Computed values

| Crystal | Space group | System | Theory | Remark | Separation of the cobalt–aluminum neighbours most extended by the load at 0% applied tensile strain [Å] | Separation of the cobalt–aluminum neighbours most extended by the load at 1% applied tensile strain [Å] | Separation of the cobalt–aluminum neighbours most extended by the load at 2.5% applied tensile strain [Å] | Separation of the cobalt–aluminum neighbours most extended by the load at 5% applied tensile strain [Å] | Separation of the cobalt–aluminum neighbours most extended by the load at 7.5% applied tensile strain [Å] | Separation of the cobalt–aluminum neighbours most extended by the load at 10% applied tensile strain [Å] |
|---|---|---|---|---|---|---|---|---|---|---|
| CoAl | Pm-3m, No. 221 | stretched along [111] with all other stress components relaxed to a constant 2 GPa hydrostatic tension, stress and strain in excess of their hydrostatic values | DFT-r2SCAN | run without spin, though a magnetic state lies lower at the highest stress | 2.450 | 2.475 | 2.512 | 2.573 | 2.634 | 2.695 |